crystal	space group	case	method	remark	isotropic ¹⁷O hyperfine coupling a [MHz]	axial ¹⁷O hyperfine coupling b (A∥ = a + 2b) [MHz]	quadrupole coupling eQVzz/h of ¹⁷O [MHz]	net spin on the atom (in its Voronoi cell) [electrons]
monoclinic hafnium dioxide	No. 14	W<sub>Hf</sub>-Si<sub>Hf</sub> associate, charge -1, spin 1/2, about C1 symmetry, nucleus: O with 1 Si at 1.68 Å and 2 Hf at 2.10 to 2.18 Å, 3.75 Å from the atom with the most spin	DD-PBE0 on HSE06 geometries	may be spin-contaminated	44.9	8.93	-2.94	-0.050